First-principles data

[r2SCAN] ZrYO2 (P4/mmm, #123): resistivity times mean free path, ρλ (in the basal plane) = 7.514 10⁻¹⁶ Ω m², resistivity times mean free path, ρλ (along c) = 9.091 10⁻¹⁶ Ω m²